Calculated properties

Task: estimate the HSE06-D3(BJ)//r²SCAN+rVV10 with a ωB97M-V cluster correction result for the reaction O-H* + SiH3(NiPr2) → O-SiH2(NiPr2)* + H2 (first ligand exchange) on amorphous SiO2 with 4.1 OH per nm² (1.45 nm² cell) (remark: not checked against measurements; one patch of a glass that a learned potential made).
Answer: adsorption energy before reaction (negative if bound) -1.18 eV